Simulation summary

Task: estimate the DD-r²SCANH result for glaserite K3NaS2O8.
Answer: DD-r²SCANH E_g(min. direct) − E_g(fundamental) 0.11 eV

Task: estimate the r2SCAN result for Si: silicon with 2 C and 1 O added, and 1 Si removed, structure 0ca7ec.
Answer: energy relative to the starting structure -1.35 eV

Q: What does r2SCAN give for BaZrB2O6 [R-3]?
A: The electronic part of the relative permittivity at the r²SCAN level is 3.27.

Task: estimate the r2SCAN result for ScLaSi [P4/nmm].
Answer: E_f -0.70 eV per atom